DFT results

When Se(O) in monoclinic Ga2O3 (4i Wyckoff site, 3 Ga neighbours, mean distance 1.91 Å) is calculated with r2SCAN with HSE06 band edges (remark: the host's gap may be too narrow), the transition level above valence band (+2/0) is 1.62 eV and the transition level below conduction band (+2/0) is 2.57 eV.